Computed values

HSE06 gives Cu on Ti's site in rutile TiO2 (P42/mnm) (charge +2, spin 5/2, about C1 symmetry, nucleus: Cu with 6 O at 1.95 to 1.97 Å, part of the defect and with the most spin) (remark: transition-metal guests' couplings missed their lab check; a lower, rearranged state exists; much of the isotropic part may be the PAW potential's error; the orbital term is left out, and may be large) an isotropic ⁶³Cu hyperfine coupling a of -143 MHz.